DFT results

When tetragonal TlHBr2 (I4/mcm, No. 140) is calculated with r2SCAN+rVV10, the electron effective mass m* is 0.31 mₑ.
When monoclinic LiPuBr5 (C2/c, No. 15) is calculated with DFT-HSE06, the calculated minimum direct band gap is 1.96 eV.